baddeleyite-type HfO2, S-S pair (S_O–S_O), charge -1, spin 1/2, on the O site with 3 Hf at a mean 2.08 Å and the O site with 3 Hf at a mean 2.08 Å, about C1 symmetry, nucleus: S with 4 Hf at 2.43 to 2.89 Å and 4 O at 2.65 to 2.74 Å, part of the defect, 2.45 Å from the atom with the most spin by PBEsol on HSE06 geometries (remark: the sign means little, as η is near 1) → ³³S nuclear quadrupole coupling constant 7.49 MHz
monolayer InS isostructural with GaSe, on a monolayer of polar In2S3 isostructural with α-In2Se3, 1×1 on 1×1 cells, the polar layer strained to fit, as the polar layer's dipole switches from away from GaSe-type InS to toward it by optB86b-vdW (remark: not checked against measurements) → energy change ΔE 0.66 meV Å⁻², electrostatic potential step change, top minus bottom vacuum 2.783 V, change in the mean electrostatic potential at GaSe-type InS's atoms relative to the polar layer's 1.348 V
a single Zn adatom on α-quartz SiO2(0001) with 9.7 geminal silanols per nm² by transition-state theory on r2SCAN+rVV10 (remark: this method missed its lab check on barriers; the adatom is only metastable, as it can react with the surface; the prefactor is assumed, and may be tenfold off; only a scale, as the barrier is under 3 kT) → site-to-site jump frequency per path along the easiest direction at 25 °C 5.1e+11 s⁻¹, site-to-site jump frequency per path along the easiest direction at 100 °C 1.1e+12 s⁻¹, site-to-site jump frequency per path along the easiest direction at 250 °C 2.6e+12 s⁻¹, site-to-site jump frequency per path along the easiest direction at 400 °C 4.7e+12 s⁻¹
m-HfO2(001) between two Ti3AlC(001) contacts, O atom (bonded to 1 Al at 1.90 Å and 2 Hf at 2.00 to 2.12 Å; 2.7 Å from the defect's centre; 1.9 Å into the monoclinic HfO2(001) from the electrode's outer plane) at a Ti vacancy (in the electrode's outer plane) in a stack by PBEsol ΔSCF on r2SCAN geometries (remark: atoms' shifts narrowly missed their lab check; one small model of the interface; atoms move off their sites; the stack's own moments are left out; the oxide's binding energies are probably too high) → Fermi-level-referenced O 1s binding energy (calibrated with one measured line) 531.36 eV
amorphous In-Ga-Zn-O (In:Ga:Zn = 1:1:2), Zn atom (bonded to 4 O; 1.88 Å from the defect) at an O vacancy (charge +2; the missing O was bonded to 4 Zn; nearest metals Zn at 1.9 Å, Zn at 2.2 Å, Zn at 2.4 Å, Zn at 2.7 Å and Zn at 2.9 Å) by LAK on r2SCAN geometries (remark: such values missed their lab check; a learned potential made the glass) → electric quadrupole interaction constant C_Q(⁶⁷Zn) 42.7 MHz
NbC in Fm-3m, B trapped at a vacancy of C by r2SCAN+rVV10 on rescaled r2SCAN geometries (remark: not checked against measurements) → base-10 logarithm of the number of vacancies per host atom needed to bind half of the boron atoms at 100 °C -45.0, base-10 logarithm of the number of vacancies per host atom needed to bind half of the boron atoms at 400 °C -24.7, base-10 logarithm of the number of vacancies per host atom needed to bind half of the boron atoms at 800 °C -15.3
beta-Ga2O3 in C2/m, Li on Ga's site next to a vacancy of O, on the Ga site with 4 O neighbours at a mean 1.84 Å and the O site with 3 Ga neighbours at a mean 1.91 Å, net spin 1 μB at charge +1 and 0 μB at charge 0 by DD-r2SCAN (remark: the host also self-traps holes; such values missed their lab check) → vertical emission energy for radiative capture of a hole by the defect in charge state 0 0.47 eV, E_abs for hole photoemission to the valence band from q = +1 (vertical) 3.23 eV
a 6-layer stack of WS2 in AbA CaC AbA BcB AbA BcB stacking, sites lettered from the bottom, anions in capitals by optB86b-vdW (remark: not checked against measurements) → vdW gap d_vdW between layers 1 and 2 from the bottom (atomic plane to atomic plane) 3.068 Å, vdW gap d_vdW between layers 2 and 3 from the bottom (atomic plane to atomic plane) 3.066 Å, vdW gap d_vdW between layers 3 and 4 from the bottom (atomic plane to atomic plane) 3.064 Å, vdW gap d_vdW between layers 4 and 5 from the bottom (atomic plane to atomic plane) 3.065 Å, vdW gap d_vdW between layers 5 and 6 from the bottom (atomic plane to atomic plane) 3.068 Å
cubic Y2O3 in Ia-3, interstitial O, net spin 0 μB at charge 0 and 1 μB at charge -1, in a metastable form at charge 0 by r²SCAN (remark: one charge is never the lowest (negative U)) → ΔQ (0/-1) 5.75 amu^½ Å, peak atomic displacement for the 0/-1 charge-state pair 1.12 Å
Al1 N1, Hf-Ca pair (Hf_Al–Ca_Al), charge +1, spin 1/2, about C1 symmetry, nucleus: Al with 4 N at 1.85 to 1.90 Å, 1.9 Å from the atom with the most spin, the lower in isotropic coupling's size of 2 such by PBEsol on HSE06 geometries → quadrupole coupling constant C_Q(²⁷Al) 4.68 MHz, net unpaired spin inside the atomic Voronoi polyhedron -0.002 electrons
amorphous Ga-Zn oxide (Ga:Zn = 1:5), Zn atom (bonded to 4 O; 3.19 Å from the defect) at interstitial H (charge -1; as H on metal; nearest metals Zn at 1.7 Å, Zn at 1.7 Å, Ga at 2.9 Å, Zn at 3.2 Å and Zn at 3.2 Å) by HSE06 on r2SCAN geometries (remark: such values missed their lab check; a learned potential made the glass; usually not the lowest form at this charge) → electric quadrupole interaction constant C_Q(⁶⁷Zn) 22.5 MHz
MgCl2(10-14), reaction Mg* + 2 Cl* + 2 SMe2(g) → Mg vacancy + MgCl2(SMe2)2(g) at a top Mg atom (originally bonded to 5 Cl), 1.56 nm^2 surface supercell by rev-vdW-DF2//r2SCAN+rVV10 (remark: not checked against measurements) → overall reaction energy, normalized per atom removed 1.30 eV